Calculated properties

amorphous SiO₂ with 4.1 OH/nm², reaction O-H* + MoO2Br2 → O-MoO2Br* + HBr, surface cell area 1.45 nm² by ωB97M-V//r2SCAN+rVV10 (remark: r2SCAN+rVV10 missed its lab check on barriers; one patch of a glass that a learned potential made; the slab has a lower form) => activation barrier (from the adsorbed state) 0.87 eV, transition-state energy (relative to the separated reactants) 0.01 eV